formula	case	theory	remark	result
polar orthorhombic (Pca21) Hf0.5Zr0.5O2 with Al on 6.25% of the cation sites and Ta on 6.25% of the cation sites	(001) film at 0% biaxial strain, one quasi-random Hf14Zr14Al2Ta2O64 cell, lowest unconstrained path found for polarization reversal in 32 formula units	HSE06 on r2SCAN+rVV10 geometries	not checked against measurements	ferroelectric switching energy barrier 25.6 meV per formula unit
polar orthorhombic (Pca21) HfO2 with Si on 3.12% of the cation sites and Ce on 3.12% of the cation sites	stress-free, one quasi-random Hf30SiCeO64 cell, lowest unconstrained path found for polarization reversal in 32 formula units	r2SCAN meta-GGA	not checked against measurements; the saddle is unconfirmed	ferroelectric switching energy barrier 22.7 meV per formula unit
Pca2₁ Hf0.5Zr0.5O2 with 6.25% Ca on cation sites, compensated by vacancies on 3.12% of O sites	(111) film at 0% biaxial strain, one quasi-random Hf15Zr15Ca2O62 cell, uniform polarization reversal through the tetragonal structure	DFT-LDA	not checked against measurements; the tetragonal structure is distorted	ferroelectric switching energy barrier 40.9 meV per formula unit; ΔE(reversed − initial), same dopant site occupancy 37.2 meV per formula unit; half the switched polarization along c 45.6 μC/cm2
polar orthorhombic (Pca21) ZrO2 with Ca on 6.25% of the cation sites and Mo on 6.25% of the cation sites	stress-free, one quasi-random Zr28Ca2Mo2O64 cell, uniform polarization reversal with the polar and spacer layers swapping roles	r2SCAN+rVV10	not checked against measurements	ferroelectric switching energy barrier 22.0 meV per formula unit; ΔE(reversed − initial), same dopant site occupancy -3.4 meV per formula unit; half the switched polarization along c 52.7 μC/cm2
polar orthorhombic (Pca21) HfO2 with Ca on 3.12% of the cation sites and W on 3.12% of the cation sites	stress-free, one quasi-random Hf30CaWO64 cell, uniform polarization reversal with the polar and spacer layers swapping roles	r2SCAN+rVV10	not checked against measurements; another path to the same state is lower	ferroelectric switching energy barrier 75.2 meV per formula unit
polar orthorhombic (Pca21) Hf0.5Zr0.5O2 with Sn on 6.25% of the cation sites	(111) film at +2% biaxial strain, one quasi-random Hf15Zr15Sn2O64 cell, lowest unconstrained path found for polarization reversal in 32 formula units	DFT-LDA	not checked against measurements	ferroelectric switching energy barrier 35.6 meV per formula unit
polar orthorhombic (Pca21) Hf0.5Zr0.5O2 with Sc on 6.25% of the cation sites and W on 3.12% of the cation sites	stress-free, one quasi-random Zr15Hf14Sc2WO64 cell, uniform polarization reversal with oxygen crossing the cation planes, through Pbcm	r2SCAN meta-GGA	not checked against measurements	ferroelectric switching energy barrier 161.1 meV per formula unit; ΔE(reversed − initial), same dopant site occupancy 2.6 meV per formula unit; half the switched polarization along c 69.6 μC/cm2
polar orthorhombic (Pca21) ZrO2 with Ba on 3.12% of the cation sites and Nb on 6.25% of the cation sites	stress-free, one quasi-random Zr29Nb2BaO64 cell, uniform polarization reversal with the polar and spacer layers swapping roles	r2SCAN+rVV10	not checked against measurements	ferroelectric switching energy barrier 34.2 meV per formula unit; ΔE(reversed − initial), same dopant site occupancy -0.7 meV per formula unit; half the switched polarization along c 53.5 μC/cm2
polar Pca21 ZrO2 containing 12.5 Al atoms per 100 cation sites and 3.12 compensating vacancies per 100 O sites (dopants successively filling adjacent cation sheets normal to [001])	stress-free, Zr28Al4O62 cell, uniform polarization reversal with oxygen crossing the cation planes, through Pbcm	DFT-LDA	not checked against measurements; the polar phase is strongly distorted	ferroelectric switching energy barrier 91.5 meV per formula unit; ΔE(reversed − initial), same dopant site occupancy -0.1 meV per formula unit; half the switched polarization along c 74.2 μC/cm2
Pca2₁ HfO2 with 3.12% Be on cation sites, compensated by vacancies on 1.56% of O sites	(001) film at 0% biaxial strain, one quasi-random Hf31BeO63 cell, uniform polarization reversal with oxygen crossing the cation planes, through Pbcm	r2SCAN meta-GGA	not checked against measurements	ferroelectric switching energy barrier 187.7 meV per formula unit; ΔE(reversed − initial), same dopant site occupancy 16.5 meV per formula unit; half the switched polarization along c 71.7 μC/cm2